At the LAK on r²SCAN geometries level, an H atom (neighbours In at 1.91 Å (which has 3 O), Zn at 1.99 Å (4 O), Zn at 2.07 Å (4 O); nearest O at 2.47 and 2.48 Å) at an O vacancy holding one H (charge 0; as H on metal; the missing O was bonded to 3 In; nearest metals In at 2.0 Å, In at 2.0 Å, In at 2.7 Å, In at 3.4 Å and In at 3.5 Å) in amorphous In-Zn oxide (In:Zn = 2:1) (remark: not checked against measurements; a learned potential made the glass; it may ionize in a larger cell; this form is never the stable one in HSE06) shows an A_iso(¹H) of 40.3 MHz, a ¹H hyperfine coupling tensor principal component (smallest in magnitude) of 39.0 MHz, an intermediate-magnitude principal value of the ¹H hyperfine tensor of 39.4 MHz and a ¹H A-tensor principal value (largest by absolute value) of 42.5 MHz.

According to r²SCAN, Ti2Be17 in R-3m (r2SCAN structure) has a resistivity–mean free path product for transport along a, constant-λ approximation of 17.2 ×10⁻¹⁶ Ω m², a c-axis ρ₀λ figure of merit in the constant-mean-free-path approximation of 18.1 ×10⁻¹⁶ Ω m² and a ρλ product (constant mean free path, from the direction-averaged conductivity) of 17.5 ×10⁻¹⁶ Ω m².

At the LAK on r²SCAN geometries level, an O atom (bonded to 2 In and 1 Ga; 3.21 Å from the defect) at interstitial H (charge -1; as H on metal; nearest metals Ga at 1.6 Å, Ga at 2.0 Å, Ga at 2.8 Å, Zn at 3.3 Å and In at 3.4 Å) in amorphous InGaZnO4 of low density (4.75 g/cm³) (remark: such values missed their lab check; a learned potential made the glass; usually not the lowest form at this charge) shows a ¹⁷O quadrupolar coupling constant C_Q of 4.72 MHz.

According to RPBE//rev-vdW-DF2, SiFI₂* → SiFI* + I* on the Si/Ti-terminated C54-TiSi₂(131) surface (lattice parameters a < b < c) (remark: the barrier may be far too high, as the path may not begin at the reactant's lowest pose) has an activation energy from the adsorbed reactant of 0.22 eV.

According to ωB97M-V//ωB97X-D3(BJ), the gas-phase dissociation GaCl(NEtMe) → Ga(NEtMe) + Cl (remark: not checked against measurements) has a bond dissociation energy at 0 K of 2.43 eV.

At the r²SCAN + Boltzmann transport with a constant relaxation time level, SnNb₃S₆ in P6₃/mcm, no. 193 (at the r2SCAN equilibrium geometry) (remark: this method missed its lab check on Hall coefficients for a constant mean free path; so anisotropic that a polycrystal's value can lie far from the mean; numerically unsure, as it hardly conducts in one direction) shows a low-field Hall coefficient R_0 for H ∥ a at T = 295 K of 7.02 ×10⁻¹⁰ m³/C, an ordinary part of the weak-field Hall coefficient at 295 K for H//c (R_H < 0 if electron-like) of 14.0 ×10⁻¹⁰ m³/C and a directionally averaged low-field Hall coefficient R_0 at T = 295 K of 9.36 ×10⁻¹⁰ m³/C.

According to r²SCAN+rVV10, the ligand transfer F* + TiCl4 → Cl* + TiFCl3, which hands Cl to a top Ga atom (originally bonded to 5 F) on 5-coordinated surface site of GaF₃ (011̄2) (simulation cell with a 2.01 nm² cross-section parallel to the surface) (remark: the ligand ends on another atom) has a zero-point correction to ΔE_r, non-interacting reactants to non-interacting products of 0.00 eV.

At the HSE06 level, a vacancy–H defect pair (V_{N}–Hᵢ) in alpha-gallium nitride (lowest-energy configuration for each charge state) (remark: not checked against measurements) shows a change in defect formation energy at -1.5% volumetric strain under hydrostatic deformation, charge state 0 of 32 meV, a change in defect formation energy at +1.5% volumetric strain under hydrostatic deformation, charge state 0 of -40 meV, a change in defect formation energy at -2% biaxial strain in the (001) plane for charge state 0 of 79 meV, a change in defect formation energy at +2% biaxial strain in the (001) plane for charge state 0 of -162 meV, a strain-induced shift in formation energy for the lowest-energy defect orientation, uniaxial stress along [100], -1% strain, q = 0 of -21 meV and a strain-induced shift in formation energy for the lowest-energy defect orientation, uniaxial stress along [100], +1% strain, q = 0 of -47 meV.